[DFT (r2SCAN)] an O vacancy with added N near the interface of amorphous HfO2 on amorphous InGa3Zn2O8, 5.8 Å into the amorphous HfO2 from interface 1 (remark: one site in one model; includes a wider rearrangement of the stack; the same calculation in HSE06 missed its lab check): +4/+2 CTL referenced to the VBM of amorphous InGa₃Zn₂O₈ = 1.41 eV
[HISS] V_O near the a-Al₂O₃/a-InGa₃Zn₂O₈ interface, z = 1.2 Å into amorphous Al₂O₃, with z = 0 at interface 1 (remark: one site in one model; a metastable level in HSE06; includes a wider rearrangement of the stack; the same calculation in HSE06 missed its lab check): +1/0 CTL referenced to the VBM of amorphous InGa₃Zn₂O₈ = 3.27 eV